{"compound": "hexagonal Ir1 K3 O3", "space_group": "P6₃/mmc, No. 194", "method": "r2SCAN shifted to the HSE06 gap", "theoretical onset above band gap [eV]": 0.04, "onset of direct absorption at 10 per μm [eV]": 4.70, "direct absorption at 589 nm [per μm]": 0.00, "efficiency of an ideal solar cell 0.5 μm thick by direct absorption [%]": 7.2}
{"compound": "trigonal Ba3 Mg1 O9 Sb2", "space_group": "P-3m1, No. 164", "method": "r2SCAN shifted to the HSE06 gap", "theoretical onset above band gap [eV]": 0.49, "onset of direct absorption at 10 per μm [eV]": 4.67, "direct absorption at 589 nm [per μm]": 0.00, "efficiency of an ideal solar cell 0.5 μm thick by direct absorption [%]": 6.4}
{"compound": "orthorhombic Hf1 Li1 S4 Sc1", "space_group": "Imma, No. 74", "method": "r2SCAN shifted to the HSE06 gap", "theoretical onset above band gap [eV]": 0.21, "onset of direct absorption at 10 per μm [eV]": 3.20, "direct absorption at 589 nm [per μm]": 0.00, "efficiency of an ideal solar cell 0.5 μm thick by direct absorption [%]": 14.2}
{"compound": "rhombohedral Ag1 Np3 O12 Rb2", "space_group": "R-3m, No. 166", "method": "r2SCAN shifted to the HSE06 gap + SOC", "theoretical onset above band gap [eV]": 0.26, "onset of direct absorption at 10 per μm [eV]": 2.93, "direct absorption at 589 nm [per μm]": 0.00, "efficiency of an ideal solar cell 0.5 μm thick by direct absorption [%]": 15.0}